Simulation summary

r2SCAN (VASP) gives As_Sb at the ISF on the (111) plane in indium antimonide (InSb) in F$\bar{4}$3m, No. 216 (charge 0) (remark: not checked against measurements) a segregation energy (on the site nearest the fault plane, negative if bound) of 0.012 eV and a segregation energy (on the lowest site near the fault, negative if bound) of 0.007 eV. PBEsol on rescaled r2SCAN geometries (VASP) gives Al_Ga at the ISF on the (111) plane in gallium arsenide (GaAs) in F$\bar{4}$3m, No. 216 (charge 0) (remark: not checked against measurements) a segregation energy (on the site nearest the fault plane, negative if bound) of -0.013 eV. PBEsol on r2SCAN geometries predicts that V replacing Ru at the I$_1$ fault, (0001) plane, in Ru in P6$_3$/mmc, No. 194 (remark: not checked against measurements; the reference site may not be converged) has a segregation energy (on the site nearest the fault plane, negative if bound) of -0.020 eV and a segregation energy (on the lowest site near the fault, negative if bound) of -0.025 eV. r²SCAN gives substitutional Si solute on the N site at the (0001) deformation fault (I2) in gallium nitride (GaN) in P6$_3$mc, No. 186 (charge -1) (remark: not checked against measurements) a segregation energy (on the site nearest the fault plane, negative if bound, from the side of the polar fault on which the guest's energy is lower) of -0.036 eV and a segregation energy (on the lowest site near the fault, negative if bound, from the side of the polar fault on which the guest's energy is lower) of -0.063 eV. PBEsol on r2SCAN geometries gives Re on Au's site at the top of the slip by 1/6[11-2] on (111) in Au in Fm-3m (remark: not checked against measurements; this method finds another magnetic state) a segregation energy (on the site nearest the fault plane, negative if bound) of 0.179 eV and a segregation energy (on the lowest site near the fault, negative if bound) of 0.012 eV. PBEsol on r2SCAN geometries predicts that Ge on B's site at the coherent twin boundary on (111) in BN in F-43m (a rotation twin, charge +1) (remark: not checked against measurements) has a segregation energy (on the site nearest the fault plane, negative if bound, from the side of the polar fault on which the guest's energy is lower) of -0.097 eV and a segregation energy (on the lowest site near the fault, negative if bound, from the side of the polar fault on which the guest's energy is lower) of -0.129 eV. RPBE on rescaled rev-vdW-DF2 geometries predicts that C_Si in CoSi$_2$(111) (Si termination, depth 1.5 Å) (remark: the same calculation in rev-vdW-DF2 missed its lab check on pure metals; the thin clean slab is slightly more stable with its upper planes slid; a whole plane shifted sideways, so it may depend on the slab's size; reference state: a whole plane shifted sideways, so it may depend on the slab's size) has a segregation energy (from the like site 6.1 Å deep, negative if this site is favored) of -0.08 eV. r2SCAN+rVV10 on rescaled rev-vdW-DF2 geometries predicts that one copper atom incorporated on the silicon sublattice in the outermost plane of the silicon-terminated (021) face of ZrSi$_2$ (axes c < a < b) (remark: the same calculation in rev-vdW-DF2 missed its lab check on pure metals; reference state: run without spin, though it may be magnetic) has a segregation energy (from the like site 5.6 Å deep, negative if this site is favored) of 0.35 eV.